Simulation summary

Task: estimate the HISS result for orthorhombic iron cobalt boride (FeCoB<sub>2</sub>) in Imm2 (remark: doubtful: a missing or small moment may come from starting with too little spin, or none).
Answer: cell volume per atom 8.0 Å^3/atom